First-principles data

Q: What does PBE-1/2 give for GaSn2TaO8 (space group P2)?
A: The E_g^dir − E_g (PBE-1/2) is 0.00 eV.